Simulation summary

a MnCaF6(001) slab in Fm-3m (4.0 Å film) was studied in HSE, where its electron affinity (EA) equals 5.52 eV.

HfLaSbO6 in P312 was studied in HSE, where its calculated band gap Eg equals 5.23 eV.